Calculated properties

Crystal, Symmetry, Functional, ΔH_mix relative to Hf2N2O (I4/mmm) and Zr2N2O (I4/mmm) [meV/atom]
ordered Hf0.25Zr1.75N2O, Imm2, r2SCAN meta-GGA, 0.355